Calculated properties

Within PBEsol, the (001) surface of Ti5NbAl6 (space group Immm) (11.9 Å film) is found to have a work function φ of 4.06 eV. Within PBEsol, HfIrCoAl(110) surface (space group F-43m, no. 216) (8.7 Å thick) is found to have a work function φ of 4.33 eV.